Simulation summary

transition-state theory on r2SCAN+rVV10 gives the reaction W(CO)6 → W(CO)5* + CO* at a full inhibitor layer of butanethiol (bound by BuSH → C4H9S* + ½ H2; 6.1 per nm²), less one molecule per cell, on bare W(110) slab (1.48 nm² cell, gas at 10 Pa) (remark: not checked against measurements; a structure isn't fully relaxed; an upper limit; from a constrained structure, not a true saddle; the final products' energy is unknown; the reference layer relaxed to a lower form; the top may be a constrained point on the way into the layer; the true top may be higher; with estimated vibrations) a log10 of the net rate per site in s⁻¹, ignoring competing reactions (150 °C) of -25.1, a log10 of the net rate per site in s⁻¹, ignoring competing reactions (250 °C) of -20.4 and a log10 of the net rate per site in s⁻¹, ignoring competing reactions (350 °C) of -17.2.
transition-state theory on r2SCAN+rVV10 predicts that the reaction HfCl4 → HfCl3* + Cl* at a full inhibitor layer of aniline (bound by aniline → C6H6N* + ½ H2; 3.4 per nm²), less one molecule per cell, on bare WC(0001), ending in W (0.88 nm² cell, gas at 10 Pa) (remark: not checked against measurements; from a constrained structure, not a true saddle; the layer has a lower form; with estimated vibrations) has a log10 of the net rate per site in s⁻¹, ignoring competing reactions (150 °C) of 4.2, a log10 of the net rate per site in s⁻¹, ignoring competing reactions (250 °C) of 4.1 and a log10 of the net rate per site in s⁻¹, ignoring competing reactions (350 °C) of 4.0.